Relaxed structures from a DFT study of Ni on Si's site at the Si core of the 90° Shockley partial in SiC (F-43m)

They can include metastable forms and reference structures, such as a clean host or a free molecule. Learned potentials proposed many of the starting structures, and made any amorphous part.

The defect in the dipole's cell (C288NiSi287, net moment 2 μB), relaxed in r2SCAN:
576
Lattice="15.0888 -15.1411 0.0158 16.9147 15.1411 -0.0209 0 0 12.3218" pbc="T T T"
Si 17.47 -12.285 0.013
C 12.057 -10.415 0.01
Si 13.84 -9.778 0.01
C 8.444 -7.882 0.017
C 13.825 -7.883 0.007
Si 15.61 -7.255 0.006
C 15.646 -5.364 0.005
C 20.929 -5.38 0.006
Si 22.701 -4.784 0.022
Si 6.602 -4.698 0.011
Si 17.433 -4.734 0.003
C 22.754 -2.898 0.024
C 27.848 -2.913 0.007
C 6.527 -2.806 0.006
C 17.538 -2.845 0
Si 2.877 -2.198 0.012
Si 14.032 -2.197 0.002
C 2.62 -0.31 0.034
C 14.288 -0.313 0.003
Si 0.815 0.321 0.005
Si 6.061 0.345 0.019
C 16.273 2.211 -0.002
C 27.27 2.159 0.005
Si 18.076 2.843 -0.006
Si 29.047 2.83 -0.006
Si 12.813 2.902 -0.001
C 18.151 4.733 0
C 23.549 4.682 0.029
C 12.864 4.767 0.005
Si 25.352 5.331 0.005
Si 14.627 5.379 0.002
Si 19.949 5.354 0.005
C 9.351 7.259 -0.003
C 14.636 7.256 0.006
C 19.966 7.252 0.002
Si 11.11 7.861 0.019
Si 16.4 7.888 0
Si 21.756 7.886 0.007
C 11.086 9.722 0.047
C 16.364 9.775 -0.004
C 21.732 9.788 -0.004
Si 12.83 10.359 0.005
Si 18.128 10.408 -0.007
C 18.032 12.298 -0.015
Si 14.473 12.909 -0.017
Si 10.903 0.51 0.132
Si 23.544 2.756 0.065
Si 24.524 -2.322 0.17
C 25.057 -0.498 0.606
Si 8.789 0.508 1.174
C 26.592 -0.492 1.316
C 9.41 -2.737 1.45
C 13.057 -12.935 1.546
Si 14.819 -12.295 1.55
C 14.742 -10.406 1.548
C 20.041 -10.367 1.532
Si 16.511 -9.772 1.547
C 11.132 -7.887 1.547
C 16.494 -7.885 1.545
C 21.777 -7.873 1.543
Si 12.931 -7.254 1.548
Si 18.265 -7.252 1.543
Si 23.549 -7.289 1.55
C 12.967 -5.352 1.547
C 18.294 -5.369 1.543
C 7.55 -5.3 1.548
Si 20.068 -4.752 1.545
Si 9.368 -4.665 1.509
Si 14.773 -4.729 1.546
C 20.15 -2.868 1.539
C 14.878 -2.836 1.547
Si 11.333 -2.152 1.525
Si 16.696 -2.204 1.539
C 22.171 -0.381 1.489
C 16.933 -0.318 1.525
Si 18.759 0.311 1.498
Si 30.176 0.312 1.511
C 3.272 2.227 1.534
C 13.638 2.221 1.538
C 18.958 2.2 1.528
C 8.42 2.298 1.526
Si 20.793 2.804 1.533
Si 5.004 2.907 1.528
Si 15.419 2.85 1.539
Si 10.174 2.959 1.514
C 15.492 4.737 1.542
C 20.845 4.709 1.543
C 26.245 4.666 1.539
C 10.218 4.803 1.54
Si 6.708 5.403 1.512
Si 11.988 5.384 1.545
Si 17.273 5.368 1.54
C 17.29 7.259 1.541
C 22.667 7.251 1.549
Si 13.748 7.875 1.547
Si 19.071 7.89 1.54
C 13.715 9.751 1.549
C 19.041 9.786 1.536
Si 15.464 10.396 1.537
Si 20.821 10.428 1.535
C 15.372 12.281 1.524
Si 17.111 12.93 1.524
C 16.89 14.821 1.519
Si 11.133 -9.804 1.552
Si 7.545 -7.233 1.559
C 23.544 -5.441 1.56
Si 25.293 -4.835 1.625
C 3.826 -2.816 1.556
Si 21.925 -2.271 1.553
Si 26.966 -2.327 1.555
Si 5.612 -2.151 1.571
C 5.344 -0.267 1.619
C 11.741 -0.295 1.585
Si 3.489 0.341 1.564
Si 13.491 0.331 1.556
Si 26.27 2.727 1.552
Si 22.654 5.328 1.567
C 11.99 7.247 1.557
C 25.264 -2.992 1.715
C 24.384 2.108 1.657
Si 23.92 0.233 1.869
C 9.082 -0.284 2.896
Si 8.597 -2.111 3.022
C 29.28 -0.335 3.011
Si 21.339 0.269 3.018
Si 27.403 0.265 2.964
Si 7.564 2.955 3.037
C 15.72 -12.927 3.088
Si 17.47 -12.286 3.094
C 12.053 -10.422 3.088
C 17.399 -10.402 3.087
Si 13.837 -9.783 3.087
Si 19.154 -9.76 3.081
C 8.443 -7.885 3.096
C 13.825 -7.887 3.086
C 19.134 -7.888 3.083
Si 15.61 -7.257 3.085
Si 20.896 -7.27 3.082
Si 10.238 -7.233 3.084
C 15.647 -5.366 3.084
C 20.904 -5.412 3.086
C 10.258 -5.305 3.071
Si 22.67 -4.843 3.092
Si 12.081 -4.704 3.086
Si 17.433 -4.735 3.082
Si 6.653 -4.642 3.095
C 22.676 -3.017 3.09
C 27.849 -2.902 3.102
C 12.163 -2.804 3.094
C 17.535 -2.847 3.08
C 6.646 -2.676 3.094
Si 2.868 -2.199 3.089
Si 14.022 -2.191 3.089
Si 19.325 -2.223 3.077
C 2.626 -0.308 3.087
C 14.289 -0.307 3.108
C 19.545 -0.334 3.056
Si 0.826 0.322 3.07
Si 10.853 0.349 3.089
Si 16.099 0.324 3.084
C 10.999 2.239 3.056
C 16.28 2.212 3.076
C 21.657 2.157 3.096
C 27.245 2.164 3.065
C 5.816 2.349 3.084
Si 18.083 2.841 3.072
Si 29.035 2.819 3.06
Si 12.78 2.857 3.072
C 12.844 4.737 3.083
C 18.157 4.735 3.078
C 23.546 4.681 3.129
C 7.579 4.806 3.052
Si 25.353 5.327 3.087
Si 9.341 5.403 3.076
Si 14.617 5.363 3.082
Si 19.955 5.357 3.082
C 14.629 7.245 3.085
C 9.338 7.255 3.083
C 19.976 7.263 3.08
Si 11.107 7.849 3.102
Si 16.396 7.882 3.081
Si 21.771 7.903 3.085
C 11.091 9.701 3.13
C 16.36 9.77 3.077
C 21.762 9.827 3.076
Si 12.827 10.359 3.094
Si 18.124 10.406 3.074
C 18.027 12.295 3.065
Si 14.466 12.917 3.056
Si 6.014 0.499 3.221
Si 23.533 2.757 3.186
Si 24.357 -2.346 3.268
C 23.844 -0.512 3.732
Si 8.102 0.511 4.254
C 22.304 -0.5 4.404
C 26.735 -0.38 4.548
C 13.041 -12.939 4.622
Si 14.811 -12.301 4.628
C 14.737 -10.41 4.629
C 20.029 -10.363 4.633
Si 11.152 -9.782 4.629
Si 16.506 -9.774 4.627
C 11.142 -7.874 4.623
C 16.49 -7.888 4.626
C 21.777 -7.876 4.623
Si 18.26 -7.255 4.623
Si 23.546 -7.281 4.638
Si 7.544 -7.234 4.637
Si 12.937 -7.249 4.625
C 12.972 -5.352 4.621
C 18.288 -5.375 4.624
C 23.544 -5.426 4.645
C 7.55 -5.304 4.633
Si 20.061 -4.764 4.624
Si 9.365 -4.666 4.623
Si 14.776 -4.73 4.623
C 20.135 -2.89 4.621
C 3.807 -2.834 4.624
C 14.884 -2.84 4.623
C 9.402 -2.738 4.619
Si 21.906 -2.327 4.612
Si 26.96 -2.272 4.632
Si 11.293 -2.154 4.649
Si 16.697 -2.204 4.62
Si 5.575 -2.149 4.63
C 16.935 -0.318 4.619
Si 3.418 0.333 4.648
Si 13.43 0.34 4.645
Si 18.739 0.315 4.602
Si 30.155 0.309 4.57
C 3.251 2.227 4.626
C 13.628 2.222 4.617
C 18.945 2.205 4.616
C 8.434 2.319 4.561
Si 15.417 2.847 4.615
Si 20.773 2.819 4.621
Si 26.341 2.807 4.638
Si 4.972 2.91 4.628
Si 10.187 2.904 4.599
C 15.491 4.735 4.621
C 20.838 4.72 4.627
C 26.281 4.711 4.622
C 10.214 4.769 4.61
Si 22.647 5.34 4.649
Si 6.697 5.405 4.598
Si 11.982 5.371 4.626
Si 17.273 5.365 4.619
C 11.986 7.237 4.638
C 17.289 7.255 4.62
C 22.664 7.257 4.63
Si 13.747 7.868 4.627
Si 19.069 7.885 4.62
C 13.716 9.742 4.628
C 19.037 9.779 4.614
Si 15.462 10.396 4.616
Si 20.815 10.419 4.614
C 15.37 12.286 4.602
Si 17.111 12.931 4.602
C 16.891 14.824 4.584
Si 25.301 -4.825 4.684
C 25.278 -2.973 4.74
C 5.162 -0.287 4.684
C 11.57 -0.268 4.691
C 24.558 2.142 4.741
Si 24.989 0.259 4.954
C 7.822 -0.289 5.96
Si 21.512 0.26 6.048
Si 8.318 -2.141 6.093
C 19.631 -0.337 6.102
C 29.363 -0.339 6.127
Si 27.569 0.264 6.082
C 21.689 2.158 6.138
C 5.87 2.254 6.145
Si 7.582 2.936 6.101
C 7.576 4.792 6.128
Si 9.342 5.389 6.148
C 18.03 12.297 6.146
Si 14.472 12.908 6.144
C 15.708 -12.928 6.172
Si 17.456 -12.285 6.174
C 12.057 -10.415 6.171
C 17.395 -10.398 6.169
Si 13.839 -9.779 6.171
Si 19.147 -9.741 6.164
C 8.444 -7.883 6.178
C 13.825 -7.883 6.168
C 19.137 -7.868 6.164
Si 15.61 -7.254 6.167
Si 20.906 -7.251 6.163
Si 10.243 -7.242 6.164
C 15.645 -5.363 6.166
C 20.927 -5.378 6.167
C 10.273 -5.331 6.15
Si 22.7 -4.784 6.183
Si 6.601 -4.698 6.172
Si 12.091 -4.716 6.161
Si 17.433 -4.734 6.164
C 22.753 -2.899 6.185
C 27.846 -2.916 6.168
C 6.524 -2.808 6.167
C 12.194 -2.823 6.16
C 17.538 -2.844 6.161
Si 2.874 -2.197 6.172
Si 14.032 -2.197 6.162
Si 19.336 -2.219 6.153
C 2.614 -0.31 6.194
C 14.289 -0.313 6.162
Si 0.811 0.321 6.166
Si 16.089 0.323 6.151
Si 6.048 0.359 6.178
C 16.272 2.212 6.158
C 27.27 2.158 6.167
C 11.069 2.347 6.152
Si 18.076 2.843 6.155
Si 23.544 2.756 6.226
Si 29.047 2.829 6.155
Si 12.82 2.899 6.159
C 18.152 4.733 6.161
C 23.549 4.682 6.19
C 12.866 4.765 6.166
Si 25.352 5.33 6.166
Si 14.628 5.378 6.163
Si 19.949 5.354 6.165
C 9.339 7.243 6.158
C 14.636 7.256 6.167
C 19.966 7.252 6.163
Si 11.104 7.853 6.18
Si 16.4 7.888 6.161
Si 21.755 7.886 6.168
C 11.082 9.716 6.208
C 16.363 9.774 6.157
C 21.731 9.787 6.157
Si 12.828 10.356 6.166
Si 18.127 10.408 6.154
Si 24.523 -2.323 6.331
Si 10.911 0.501 6.296
C 25.057 -0.499 6.767
Si 8.81 0.504 7.321
C 26.592 -0.492 7.477
C 9.41 -2.738 7.607
C 22.171 -0.38 7.65
C 8.447 2.318 7.61
C 13.056 -12.935 7.709
Si 14.818 -12.296 7.713
C 14.741 -10.406 7.711
C 20.031 -10.367 7.691
Si 11.133 -9.805 7.713
Si 16.509 -9.772 7.71
C 11.132 -7.888 7.708
C 16.493 -7.885 7.707
C 21.775 -7.878 7.698
Si 12.932 -7.254 7.709
Si 18.263 -7.25 7.706
Si 23.546 -7.291 7.711
Si 7.545 -7.233 7.72
C 12.967 -5.352 7.708
C 18.293 -5.368 7.705
C 23.543 -5.443 7.72
C 7.551 -5.3 7.708
Si 20.067 -4.751 7.706
Si 9.368 -4.665 7.668
Si 14.773 -4.729 7.707
C 20.149 -2.867 7.7
C 3.824 -2.816 7.716
C 14.878 -2.836 7.708
Si 21.924 -2.271 7.714
Si 26.966 -2.328 7.716
Si 11.336 -2.152 7.686
Si 16.695 -2.204 7.7
Si 5.609 -2.148 7.728
C 11.752 -0.298 7.749
C 16.933 -0.317 7.687
Si 3.48 0.341 7.725
Si 13.496 0.329 7.719
Si 18.759 0.312 7.659
Si 30.175 0.312 7.673
C 3.259 2.227 7.694
C 13.642 2.22 7.702
C 18.957 2.2 7.689
Si 26.271 2.727 7.713
Si 20.793 2.805 7.694
Si 4.98 2.903 7.674
Si 10.195 2.948 7.683
Si 15.421 2.85 7.702
C 15.494 4.737 7.703
C 20.845 4.709 7.704
C 26.245 4.666 7.7
C 10.219 4.796 7.698
Si 22.654 5.328 7.728
Si 6.696 5.406 7.667
Si 11.988 5.382 7.705
Si 17.273 5.368 7.701
C 11.989 7.245 7.717
C 17.29 7.259 7.702
C 22.667 7.251 7.71
Si 13.747 7.874 7.708
Si 19.071 7.89 7.701
C 13.714 9.75 7.71
C 19.04 9.786 7.697
Si 15.463 10.395 7.698
Si 20.82 10.429 7.696
C 15.371 12.281 7.685
Si 17.11 12.93 7.685
C 16.889 14.821 7.681
Si 25.292 -4.837 7.786
C 5.333 -0.262 7.772
C 24.384 2.108 7.818
C 25.264 -2.993 7.876
Si 23.92 0.233 8.03
C 9.09 -0.288 9.043
Si 27.403 0.265 9.125
C 17.401 -10.403 9.25
Si 13.837 -9.783 9.25
Si 19.156 -9.761 9.244
C 13.825 -7.887 9.248
C 19.134 -7.888 9.244
Si 15.61 -7.256 9.247
Si 20.897 -7.271 9.241
Si 10.238 -7.233 9.244
C 15.647 -5.366 9.245
C 20.904 -5.413 9.245
C 10.258 -5.305 9.231
Si 12.081 -4.704 9.247
Si 17.433 -4.735 9.244
C 22.676 -3.017 9.25
C 17.535 -2.847 9.241
Si 19.325 -2.223 9.238
Si 8.6 -2.111 9.179
C 19.545 -0.334 9.217
C 29.28 -0.336 9.173
Si 0.826 0.322 9.233
Si 16.101 0.324 9.246
Si 21.339 0.269 9.179
C 11.005 2.239 9.221
C 16.28 2.212 9.239
C 27.245 2.164 9.226
C 5.823 2.346 9.217
Si 18.083 2.841 9.234
Si 29.035 2.819 9.223
Si 12.783 2.857 9.238
Si 7.573 2.951 9.152
C 12.845 4.737 9.244
C 18.157 4.735 9.239
C 7.58 4.804 9.195
Si 25.353 5.327 9.248
Si 9.341 5.402 9.232
Si 14.617 5.364 9.242
Si 19.955 5.357 9.243
C 14.629 7.245 9.246
C 9.339 7.255 9.243
C 19.976 7.263 9.241
Si 16.396 7.882 9.241
Si 21.771 7.903 9.246
C 16.36 9.77 9.238
C 21.762 9.827 9.236
Si 18.124 10.406 9.235
C 18.027 12.295 9.226
Si 14.466 12.917 9.217
C 15.722 -12.927 9.254
Si 17.474 -12.286 9.255
C 12.053 -10.422 9.25
C 8.443 -7.885 9.257
Si 22.67 -4.844 9.253
Si 6.653 -4.641 9.253
C 27.849 -2.902 9.263
C 12.164 -2.805 9.256
C 6.647 -2.675 9.251
Si 2.868 -2.199 9.25
Si 14.023 -2.191 9.251
C 2.627 -0.308 9.251
C 14.292 -0.307 9.272
Si 10.856 0.348 9.25
C 21.657 2.157 9.257
Si 23.533 2.757 9.347
C 23.546 4.681 9.29
Si 11.107 7.849 9.263
C 11.092 9.701 9.29
Si 12.827 10.359 9.255
Si 24.357 -2.346 9.428
Si 6.011 0.494 9.371
C 23.844 -0.512 9.893
Si 8.1 0.504 10.396
C 22.304 -0.501 10.565
C 8.44 2.298 10.632
C 26.735 -0.379 10.709
Si 30.156 0.309 10.732
C 16.892 14.824 10.746
C 13.042 -12.938 10.784
Si 14.814 -12.301 10.791
C 14.739 -10.41 10.791
C 20.042 -10.364 10.792
Si 11.151 -9.781 10.791
Si 16.509 -9.775 10.79
C 11.142 -7.874 10.784
C 16.491 -7.888 10.788
C 21.78 -7.874 10.779
Si 18.262 -7.256 10.785
Si 23.549 -7.28 10.799
Si 7.544 -7.234 10.798
Si 12.937 -7.249 10.786
C 12.972 -5.352 10.783
C 18.289 -5.376 10.785
C 23.546 -5.424 10.805
C 7.55 -5.304 10.793
Si 20.062 -4.766 10.784
Si 25.302 -4.823 10.845
Si 9.366 -4.668 10.782
Si 14.776 -4.73 10.785
C 20.136 -2.892 10.782
C 3.808 -2.835 10.785
C 14.884 -2.84 10.784
C 9.404 -2.741 10.777
Si 21.907 -2.328 10.772
Si 26.961 -2.271 10.793
Si 5.577 -2.153 10.788
Si 11.293 -2.154 10.811
Si 16.698 -2.204 10.782
C 5.168 -0.292 10.843
C 16.936 -0.318 10.782
Si 3.427 0.332 10.811
Si 13.43 0.341 10.808
Si 18.74 0.315 10.764
C 3.272 2.227 10.788
C 13.628 2.223 10.783
C 18.946 2.205 10.778
Si 15.417 2.847 10.778
Si 20.773 2.819 10.782
Si 26.341 2.807 10.799
Si 5.01 2.913 10.774
Si 10.172 2.914 10.766
C 15.49 4.735 10.782
C 20.838 4.72 10.788
C 26.281 4.711 10.783
C 10.216 4.775 10.767
Si 22.647 5.34 10.81
Si 6.713 5.397 10.753
Si 11.983 5.374 10.785
Si 17.272 5.365 10.78
C 11.989 7.239 10.799
C 17.289 7.255 10.781
C 22.664 7.258 10.791
Si 13.748 7.869 10.787
Si 19.069 7.885 10.781
C 13.718 9.744 10.789
C 19.037 9.779 10.775
Si 15.463 10.397 10.777
Si 20.815 10.419 10.775
C 15.371 12.287 10.763
Si 17.112 12.932 10.763
C 25.279 -2.972 10.901
C 11.566 -0.267 10.855
C 24.558 2.142 10.902
Si 24.989 0.26 11.115
C 7.843 -0.293 12.114
Si 21.512 0.26 12.209
Si 27.569 0.264 12.243
C 15.718 -12.927 12.332
C 17.403 -10.399 12.33
Si 19.158 -9.746 12.325
C 19.142 -7.872 12.325
Si 20.911 -7.255 12.323
Si 10.242 -7.242 12.325
C 10.273 -5.33 12.312
Si 12.09 -4.715 12.323
C 12.193 -2.823 12.321
Si 19.337 -2.22 12.314
Si 8.326 -2.147 12.252
C 19.632 -0.337 12.263
C 29.363 -0.338 12.287
Si 16.089 0.323 12.313
C 5.861 2.208 12.314
C 21.689 2.158 12.299
C 11.055 2.352 12.314
Ni 7.61 2.954 12.253
C 7.6 4.87 12.294
Si 9.355 5.401 12.308
